Crystal & Space group & Case & Theory & Remark & Result \\
\hline
B-Ta$_{2}$O$_{5}$ & - & -2% biaxial strain in the (100) plane & BEEF-vdW & - & effective mass of electrons 2.06 m_e \\
Mo$_{2}$NbS$_{3}$Se$_{3}$ & P3m1 & - & DFT (LDA) & - & average DOS within approximately ±0.2 eV of the Fermi level 0.314 states/eV per atom \\
ZrHfSiO$_{6}$ & P3m1 & - & MACE-MPA-0 (machine-learned potential) & - & atomic volume 10.1 Å³/atom \\
Ni$_{5}$ZrAs & P4/mmm & - & hybrid DFT (HSE06) & doubtful: it includes the strain energy of another functional's geometry & heat of formation -0.37 eV atom⁻¹ \\